Calculated properties

Compound & Symmetry & Method & Result \\
\hline
HfCo & Immm, orthorhombic & r2SCAN & Hf 5d PDOS per atom integrated over occupied states 3.1; occupied Hf 5d band center relative to the Fermi level -2.33 eV; Co 3d PDOS per atom integrated over occupied states 7.9; occupied Co 3d band center relative to the Fermi level -1.92 eV \\
Pt2As & C2/m, monoclinic & r2SCAN & D(EF) 0.45 per eV per atom \\